Computed values

Zr6Ti4AgAu [I4/mmm] / WC / density of states within about 0.4 eV of the Fermi level: 1.183 states/eV per atom
BaSr3SbBr5 [Imm2], biaxially strained by -2.4% in the (010) plane, cell otherwise fixed / DSH / calculated smallest direct gap: 2.760 eV
In2GaAl2Sb5 [Imm2] / r2SCAN / mean electron effective mass: 0.06 electron masses
H2HgNCl [Pmma], +0.5% uniaxial strain along [010] / DD-r2SCANH / calculated band gap: 5.0 eV